First-principles data

* PdRb₂S₂ [Cmc2₁]: r2SCAN lowest q = 0 optical phonon frequency ν_opt (minus sign if imaginary) 16.57 cm⁻¹
* AuMgSb [F4̄3m], +2% biaxial strain in the (001) plane: LDA lowest q = 0 optical phonon frequency ν_opt (minus sign if imaginary) 121.9 cm⁻¹
* Ir7Sn [Fm-3m]: PET-OMAD-S (machine-learned potential) lowest q = 0 optical phonon frequency ν_opt (minus sign if imaginary) 94.07 cm⁻¹
* MnLaOTe₂ [C2/m]: PET-OMat-S (machine-learned potential) lowest q = 0 optical phonon frequency ν_opt (minus sign if imaginary) 48.38 cm⁻¹
* Pb₄AlCu₃Ca₂ [P4̄m2]: PET-OMat-S (machine-learned potential) lowest q = 0 optical phonon frequency ν_opt (minus sign if imaginary) -46.86 cm⁻¹
* AlCuCoTi [F4̄3m]: PET-OMat-S (machine-learned potential) lowest q = 0 optical phonon frequency ν_opt (minus sign if imaginary) 125.0 cm⁻¹
* Co3AgAu3 [I4mm]: EAM (force field) lowest q = 0 optical phonon frequency ν_opt (minus sign if imaginary) 49.86 cm⁻¹
* C₃H₅AuClN [P2₁/m]: rVV10 lowest q = 0 optical phonon frequency ν_opt (minus sign if imaginary) 32.00 cm⁻¹